PBEsol predicts that NaCaHgAlS4 [Pc] has an incompressibility of 38 GPa.
Boltzmann equation in the hybrid HSE06 predicts that NiPtO3 [R3c] (temperature: 300) has a mean relative phonon linewidth at room temperature (BTE, HSE06) of 0.73 % and a κC/(κP + κC) at room temperature (phonon BTE, HSE06) of 0.52 %.